Simulation summary

formula	space group	case	functional	theoretical energy band gap [eV]
K2PdS2	Cmc21	-	PBE0	3.03
monoclinic gold trichloride	P21/c, monoclinic	+4.5% shear strain between [001] and [010]	PBEsol+D3(BJ)	0.93